First-principles data

HSE predicts that Cu₈Ru (I4/mmm) (at the lattice parameters of RuNi₈) has a density of states within about 0.2 eV of the Fermi energy of 0.441 states/eV per atom. PET-OMat-S+D3(BJ) (machine-learned potential) gives MgVAsO2F8 (Cm) a lowest optical phonon frequency at Γ (imaginary shown as negative) of 40.44 1/cm. PET-OMAD-S (machine-learned potential) predicts that Zn₅BeS₃Te₃ (P3m1) has a cell volume per atom of 22.5 A^3/atom. LDA gives MgCaSb (I4/mmm) a density of states within about 0.2 eV of the Fermi energy of 0.252 states/eV per atom. r²SCAN gives InAu₄Sc (Cmmm) a λ of 0.320 and an electron mean free path λ (300 K) of 10.18 nm. vdW-DF3-opt1 predicts that Ga₂Ru₂LaB (P4/mmm) has a cell volume per atom of 16.3 A^3/atom. DD-r2SCANH predicts that Ba₃AsBr₃ (Pm3̄m) has a calculated minimum direct band gap of 2.317 eV. HLE16 predicts that MgCN2 (R-3m) (-0.8% uniaxial strain along [11-20]) has a calculated minimum direct band gap of 5.443 eV.